* Ar + Cs system (two neutral atoms in free space), lowest electronic state found, head-on collision, by centre-of-mass energy: scalar-relativistic LDA (remark: not checked against measurements) minimum approach distance at an energy of 1 eV 2.546 Å, minimum approach distance at an energy of 3 eV 2.251 Å, minimum approach distance at an energy of 10 eV 1.892 Å, minimum approach distance at an energy of 30 eV 1.543 Å, minimum approach distance at an energy of 100 eV 1.178 Å, minimum approach distance at an energy of 300 eV 0.870 Å
* an isolated pair of neutral Fe and Lu atoms, lowest electronic state found, relative to the separate atoms: scalar-relativistic MP2 (remark: not checked against measurements) interaction energy ΔE_int at 0.3 Å 10132.1 eV, interaction energy ΔE_int at 0.35 Å 6721.1 eV, interaction energy ΔE_int at 0.4 Å 4535.5 eV, interaction energy ΔE_int at 0.8 Å 355.7 eV, interaction energy ΔE_int at 0.9 Å 198.9 eV, interaction energy ΔE_int at 1 Å 113.2 eV
* gaseous NiMe, name: methylnickel: ωB97M-V//ωB97X-D3(BJ) (remark: not checked against measurements; a ground state's spin is unsure) electron affinity (adiabatic) 0.37 eV, negative-ion vertical detachment energy 0.41 eV
* the gas-phase dissociative electron attachment e⁻ + MoClBr4 → MoBr4 + Cl⁻: PBE0-D3(BJ)//ωB97X-D3(BJ) (remark: not checked against measurements) Eth (thermochemical, 0 K) -1.68 eV
* clean Au(111) single-crystal surface, ordered monolayer of the phosphonic acid C8H19O3P (R-PO(OH)2 → RPO3H* + ½ H2, R = octyl), 3.92 molecules per nm², 2 per cell: rev-vdW-DF2 (remark: this kind of calculation missed its lab check; without the herringbone reconstruction) ML thickness (top atom of uncoated substrate to top atom of film, leaving out H) 10.4 Å
* carbon (C) (Fd3̄m, #227), substitutional Cd atom, in its lowest form at each charge: DD-r2SCAN triply degenerate eigenvalue of the elastic dipole tensor (q = +1, EF = Ev, > 0 for dilatation of the crystal) 43.5 eV
* Si dangling bond (backed by two Si and one O) with added F near the interface of HfO2/SiO2 on Si(001), 0.5 Å into the Si from interface 4, the lower (001) face of Si against SiO2: r2SCAN (remark: one site in one model; the site was built around H, so may be tight; a lower structure may be missing; not checked against measurements) BE w.r.t. interstitial F at 6.5 Å into Si (BE > 0 if bound, EF = E_VBM of Si) 3.11 eV, binding energy relative to interstitial F at a depth of 6.5 Å in the Si (positive if bound) with the Fermi level at Si midgap 3.49 eV, BE vs. interstitial F at depth 6.5 Å in Si (EF at Si CB edge, positive = bound) 3.59 eV
* diamond cubic silicon (Fd3̄m, #227), vacancy–Al complex (V_{Si}–Al_{Si}), charge -1, spin 1, about D3d symmetry: HSE06 (remark: the ground state is unsure) total net spin on aluminum atoms 0.03 electrons, total net spin on silicon atoms 1.97 electrons
* BPSG (Si₂₈B₆P₄O₇₅ model, Si:B:P = 14:3:2), one N2 molecule, at one cell's bottleneck, in a ring of 4 Si, 1 B, 2 P and 7 O atoms, centred 1.9 Å from the nearest atom of the undisturbed glass, closest contact N to O 2.45 Å: r2SCAN+rVV10 (remark: not checked against measurements; the glass is a bond-switching model) activation energy for permeation, from the gas phase to the top of the easiest path through the glass 1.41 eV, overall diffusion barrier along the optimal minimum-energy path (MEP) through the glass, referenced to the lowest-energy site 1.69 eV, ZPE correction to the permeation barrier 0.06 eV
* 1,2,4-triazole adsorbed on bare Cu2O(111), coverage 0.81 per nm², intact: r2SCAN+rVV10 shortest N-Cu bond length between adsorbate and surface 1.86 Å, length of the shortest N-H···O H-bond, measured from the adsorbate H atom to the acceptor 1.68 Å, largest adsorption-induced change in N-H bond length 0.042 Å, largest adsorption-induced change in C-N bond length -0.018 Å, maximum adsorption-induced N–N bond length change 0.007 Å
* gas-phase abstraction Ir(EtCp)(chd) + H → Ir(cyclo[C(CHCH3)CHCHCHCH])(chd) + H2, chd: 1,3-cyclohexadiene: ωB97X-D3(BJ) q_Ir (Hirshfeld, product 1) 0.16 e, H–H bond distance (new bond, second product) 0.76 Å, MBO(H–H) for the new bond in product 2 1.00
* O vacancy in amorphous In–Zn–O with a cation ratio In:Zn of 5:1, 174-atom sample no. 5, Fermi level at the conduction band minimum, against ½O2: HSE06 (remark: a learned potential made the glass; not checked against measurements; corrected for the glass's own relaxation) ΔEf(min) + ΔEm(long-range) for charge state +2 2.11 eV
* SiO₂ on 4H-SiC(0001) and (000-1) (model 2), Si atom (bonded to 3 O at 1.60 to 1.63 Å and 1 C at 1.86 Å; 1.2 Å into the amorphous SiO2 from the interface at the C face (000-1) of 4H-SiC) in a stack: HSE06 ΔSCF (remark: atoms' shifts narrowly missed their lab check; one small model of the interface; the frozen core made Si's shifts 12% too large in test molecules; includes this model's interface dipole) ΔBE(Si 2p) vs. the 4H-SiC interior mean 1.85 eV
* B19 MoPt, (010) top surface, current along [100], single crystal with fully diffuse surfaces: r2SCAN + a Boltzmann size-effect model (remark: not checked against measurements; its bulk resistivity comes from a calculation that missed its lab check) electrical resistivity as a 5 nm thin film at 295 K 21.6 μΩ-cm, electrical resistivity as a 10 nm thin film at 295 K 18.9 μΩ-cm, electrical resistivity as a 20 nm thin film at 295 K 17.4 μΩ-cm
* surface reaction CH₃CHCHC(ads) → CH₂CHCHC(ads) + H(ads) on C49-TiSi₂(021) with Si termination (lattice parameters a < c < b): r2SCAN+rVV10//rev-vdW-DF2 (remark: the same calculation in rev-vdW-DF2 missed its lab check) Ea from the adsorbed reactant 1.49 eV
* regular Si-O bond near the a-La₂O₃/a-SiO₂ interface, 2.7 Å into the amorphous SiO2 from interface 1, total charge 0, reaction: Si-O + a free H atom → Si• + H-O: r2SCAN+rVV10 (remark: one path at one site in one model; an end point may not be fully relaxed; may include a change elsewhere in the stack; the path dips below its start; not checked against measurements) energy of the initial state relative to the neutral site alone and a free H atom 0.00 eV
* insertion reaction GaF₃ + SiF₂ → Ga(SiF₃)F₂ in the gas phase: PBE0-D3(BJ)//ωB97X-D3(BJ) enthalpy change of the reaction at 298 K -241.8 kJ/mol
* titanium nitride (TiN) (Fm3̄m, #225), under a constant hydrostatic pressure of 4 GPa, in tension along [111], other stresses relaxed, stress and strain counted from the hydrostatic state: RPBE (remark: past the first instability in r2SCAN) true stress at 17.5% tensile strain 62.9 GPa, true stress at 20% tensile strain 69.9 GPa, true stress at 22.5% tensile strain 76.2 GPa, true stress at 25% tensile strain 81.9 GPa, true stress at 27.5% tensile strain 87.0 GPa, true stress at 30% tensile strain 91.5 GPa
* GaN (101̄0) (clean surface, in-plane strain +3.0%), neutral C atom on N's site, 1.40 nm² cell: RPBE//r2SCAN+rVV10 (remark: r2SCAN+rVV10 missed its lab check) E_seg(6→surface), negative = favourable -0.61 eV, segregation energy from the sixth atomic layer to the second atomic layer, negative if favourable -0.51 eV, segregation energy from the sixth atomic layer to the third atomic layer, negative if favourable -0.39 eV, E(layer 4) − E(layer 6) -0.17 eV
* reaction Ni(tmeda)* → Ni* + tmeda* on Al/Ni-terminated NiAl(110), tmeda: tetramethylethylenediamine: harmonic transition-state theory on rev-vdW-DF2 (remark: this method missed its lab check on barriers; DFT didn't follow the whole path) log10(k1/s⁻¹), forward step, T = 200 °C 3.0, log10(k1/s⁻¹), forward step, T = 300 °C 4.7, log10(k1/s⁻¹), forward step, T = 400 °C 5.9, log10 of the reverse rate coefficient in s⁻¹ per surface site at 300 °C, for unit coverages of the reacting species 10.0
* solid Fe(tmeda)(hfac)2, molecular crystal, space group C2/c, 2 formula units per primitive cell: rev-vdW-DF2 D_calc 1.734 g/cm³, lattice parameter (unique axis) 14.417 Å
* Ta(CH₃)* dissociation to Ta* + CH₃* over Al-terminated Al₃Ta(110): harmonic transition-state theory on RPBE//rev-vdW-DF2 log10(k1/s⁻¹), forward step, T = 200 °C 2.2, log10(k1/s⁻¹), forward step, T = 300 °C 4.0, log10(k1/s⁻¹), forward step, T = 400 °C 5.2, log10 of the reverse rate coefficient in s⁻¹ per surface site at 300 °C, for unit coverages of the reacting species 7.5
* copper (Cu) (Fm3̄m, #225), vacancy-trapped chlorine, Cl next to 12 Cu, including the vacancy's formation, Cl taken from HCl with release of H2: PBEsol on rescaled r2SCAN geometries (remark: not checked against measurements) solution energy without ZPE correction 2.56 eV, energy of solution corrected for zero-point vibrations using r2SCAN frequencies 2.53 eV
* t-Hf₀.₅Zr₀.₅O₂ (112) slab in vacuum (P42/nmc, 10 cation layers), indexed on a 3.6 × 3.6 × 5.2 Å cell, Hf and Zr in alternate planes, bare: r2SCAN on r2SCAN+rVV10 geometries (remark: not checked against measurements) bulk energy of the parent phase with respect to monoclinic P21/c bulk 114.1 meV per cation